DFT results

We ran RPBE+D3(BJ) on GdOBr (space group #129) and found that its highest spin magnetic moment among all atomic sites is 6.985 μ_B. We ran DFT (r2SCAN) on a two-dimensional (2D) nanosheet of GeAs2STe3 (remark: doubtful) and found that its ionisation energy is 4.87 eV. When the indium lithium selenide InLiSe (space group #123) is calculated with AM05, the bulk modulus B is 26 GPa. We ran DFT (PBE) on La2CoFeO6 (space group Fm-3m) (remark: doubtful) and found that its reciprocal of the direction-averaged inverse hole effective mass is 0.386 mₑ. When the lead cadmium sulfide PbCd2S3 (space group #65) is calculated with LAK, the theoretical smallest direct gap is 1.187 eV. When the cesium manganese platinum iodide Cs2MnPtI6 (space group #164) is calculated with DFT (PBEsol), the net magnetic moment μ is 0.33 Bohr magnetons per atom. We ran HSE06@PBE on the tungsten molybdenum oxide WMoO6 (space group #85) (-2.25% uniaxial strain along [100]) and found that its theoretical smallest direct gap is 2.468 eV. When Si2GeO6 (space group C222) is calculated with DFT (PBEsol), the longest Si–neighbour distance in the first coordination sphere is 1.621 Å.